hydroxylated α-Al2O3(0001) (15.3 bridging OH/nm²), gain peak (mostly the O-H stretch of hydrogen-bonded OH bonded to two Al and Ti) in the infrared difference spectrum (after less before, reacting groups only, field normal to the surface, 20 cm-1 line width) of the step O-SiMe3* + TiCl4 → O-TiCl3* + SiMe3Cl (earlier: SiMe3(NMe2) binds at O-H and loses NMe2 as HNMe2), cell area 1.4 nm²; r²SCAN+rVV10 (remark: such values missed their lab check in r2SCAN+rVV10; the product may have lower forms); harmonic frequency ω: 3427 cm-1
InGaZnO4 (amorphous, surface OH: 6.9 nm⁻²), band of the bend of OH bonded to Al, Ga and In (the higher in wavenumber of 2 such; one mode per cell) at the reacting site after the step O-H* + O-AlMe2* → (O)2AlMe* + CH4 (earlier: AlMe3 monomer binds at O-H and loses Me as CH4), cell area 1.2 nm²; PBEsol (remark: such values missed their lab check in r2SCAN+rVV10; one small patch, and a learned potential made the glass; another conformer than in r2SCAN+rVV10; the product may have lower forms); harmonic frequency ω: 1152 cm-1
amorphous SiO2 with 4.1 OH per nm², loss peak (mostly the C-H stretch of CH bonded to two C and Ru) in the infrared difference spectrum (after less before, reacting groups only, field normal to the surface, 20 cm-1 line width) of the step O-H* + O-Ru(C5H5)* → (O)2Ru* + CpH (earlier: RuCp2 binds at O-H and loses Cp as CpH), 1.5 nm² cell; r²SCAN+rVV10 (remark: such values missed their lab check in r2SCAN+rVV10; one small patch, and a learned potential made the glass; the product may have lower forms); harmonic frequency ω: 3205 cm-1
β-Si3N4(0001) covered with NH2 (6.0 nm⁻²) and NH (6.0 nm⁻²), band of the symmetric N-H stretch of weakly hydrogen-bonded NH2 bonded to Si (7 modes per cell) at the reacting site before the step N-H* + HfI4 → N-HfI3* + HI, cell area 1.5 nm²; PBEsol (remark: such values missed their lab check in r2SCAN+rVV10); harmonic vibrational frequency (intensity-weighted average): 3368 cm-1
4H-SiC in P63mc, As on Si's site next to Mg on Si's site, 4H polytype, charge -1, C1 symmetry, local vibrational mode: the 3rd highest of 5, mostly of atoms other than the defect's Mg, in a phonon gap; PBEsol at r²SCAN's lattice (remark: its lab check passed, but had no case like this; the structure may be metastable in r2SCAN); harmonic frequency ω: 692 cm-1
Ir(111) (clean), band of the wag of CH2 bonded to C and Ir (mixed with the rock of CH3 bonded to C; one mode per cell) at the reacting site after the step ZnEt2 → ZnEt* + Et*, cell area 1.0 nm²; rev-vdW-DF2 (remark: such values missed their lab check in r2SCAN+rVV10; the product may have lower forms); harmonic frequency ω: 1128 cm-1
AlN(10-10) with 1 ML NH2 atop surface Al and 1 ML H atop surface N (one per site), band of the symmetric N-H stretch of weakly hydrogen-bonded NH2 bonded to Al (2 modes per cell) at the reacting site before the step N-H* + N-Hf(NH2)3* → (N)2Hf(NH2)2* + NH3 (earlier: HfCl4 binds at N-H and loses Cl as HCl, then NH3 replaces the grafted group's Cl with NH2, releasing HCl (three times)), cell area 0.9 nm²; r²SCAN+rVV10; harmonic vibrational frequency (intensity-weighted average): 3460 cm-1; harmonic frequency with H replaced by D: 2507 cm-1
Ge(100)-(2×1):H with one H bonded to each Ge of every dimer, band of the twist of CH2 bonded to C and N (one mode per cell) at the reacting site after the step Ge-H* + Hf(NEtMe)4 → Ge-NEtMe* + HfH(NEtMe)3, cell area 1.3 nm²; PBEsol (remark: the product may have lower forms); harmonic frequency ω: 1268 cm-1
pristine TiN(100), band of the antisymmetric Ti-N stretch of N bonded to Mo and five Ti (the lower in wavenumber of 2 such; one mode per cell) at the reacting site after the step MoO2Cl2 → MoO2Cl* + Cl*, cell area 1.2 nm²; rev-vdW-DF2 (remark: such values missed their lab check in r2SCAN+rVV10; the product may have lower forms); harmonic frequency ω: 522 cm-1
cubic scandium oxide in Ia-3, #206, N–vacancy complex (N_{O}–V_{Sc}), charge +1, C1 symmetry, local vibrational mode: the 2nd highest of 2, an asymmetric O-N-O stretch; PBEsol at r²SCAN's lattice (remark: its lab check passed, but had no case like this); harmonic frequency ω: 881 cm-1
GaN(10-10), with one NH2 on each top Ga and one H on each top N, band of the bend of NH bonded to Ga and Hf (one mode per cell) at the reacting site after the step N-H* + HfCl4 → N-HfCl3* + HCl, 1.0 nm² cell; rev-vdW-DF2 (remark: the product may have lower forms); harmonic frequency ω: 997 cm-1
zinc-blende GaAs in F-43m, N on As's site next to Te on As's site, charge +1, Cs symmetry, local vibrational mode: the 2nd highest of 3; PBEsol at r²SCAN's lattice; vibrational wavenumber in the harmonic approximation using a cell with 64 sites and a single k point: 440 cm-1
HfZrO4 in Pc, C on O's site next to Ta on Hf's site, polar orthorhombic phase, Hf and Zr in alternate (001) planes, charge +3, at a 3-fold site of O, C1 symmetry, local vibrational mode: the only one; HSE06 at r²SCAN's lattice (remark: its lab check passed, but had no case like this); harmonic frequency ω: 999 cm-1
Rh(111) (clean), band of the up-and-down vibration of H bonded to three Rh (mixed with the in-plane vibration of H bonded to three Rh; one mode per cell) at the reacting site after the step SiH2Cl* → SiH2* + Cl* (earlier: SiH2Cl2 dissociates at its bond to Cl), cell area 1.0 nm²; r²SCAN+rVV10 (remark: such values missed their lab check in r2SCAN+rVV10; the product may have lower forms); harmonic frequency ω: 1374 cm-1; harmonic frequency with H replaced by D: 975 cm-1
hydroxylated monoclinic ZrO2(-111), with 4.5 bridging OH per nm², band of the Zr-O stretch of OH bonded to Zr (one mode per cell) at the reacting site after the step O-HfCl3* + H2O → O-HfCl2(OH)* + HCl (earlier: HfCl4 binds at O-H and loses Cl as HCl), 1.3 nm² cell; rev-vdW-DF2 (remark: such values missed their lab check in r2SCAN+rVV10; the product may have lower forms; less sure, as it couples to atoms that were held); harmonic frequency ω: 510 cm-1
BN in F-43m, Be on B's site next to interstitial H, charge 0, Cs symmetry, local vibrational mode: the 2nd highest of 2, a bend or wag of H across its bond to N; RPBE at r²SCAN's lattice; harmonic frequency ω: 1791 cm-1